{"formula": "ordered In₀.₂₅Ga₀.₂₅Al₀.₅P₀.₇₅As₀.₂₅", "sg": "#8", "xc": "rev-vdW-DF2", "formation energy referenced to the Fmm2 phases of In₂Al₂P₃As and Ga₂Al₂P₃As [meV per atom]": -0.254}